DFT results

compound; symmetry; system; functional; remark; hole effective mass (harmonic mean over directions) [m_0]; observed
Cl₅H₂In; P1; -; HSE06+D3; doubtful; 2.564; -
CaPb₂Te₃; P3̄m1; -; LDA; -; 0.198; -
Al₂SSe₂; I4₁md; P = 2 GPa; r2SCAN; -; 0.502; -
InO₃Sc; P6₃/mmc; -; WC; doubtful; 0.689; -
wurtzite zinc telluride; -; -; N12; -; 0.240; ZnTe (zincblende, F-43m): hole mass 0.65 m_e (300 K)
C10H4Cl2N4S4; P21/c; -; r2SCAN+D3(BJ); doubtful; 2.114; -
Mo₄SSe₃Te₄; Cm; -; revTPSS; -; 1.704; -
C₅N₄; R3c; +1% equibiaxial strain in (112̄0); rev-vdW-DF2; doubtful: two programs disagree under rev-vdW-DF2; 3.103; -